With PBEsol, we obtain for a neutral Cu vacancy (VCu) (next to 3 Ca, 3 Cu and 4 Ga) in Ca3Cu8Ga3 [#2] (28-atom supercell) a density of states within about 0.4 eV of the Fermi energy of 0.438 states/eV per atom.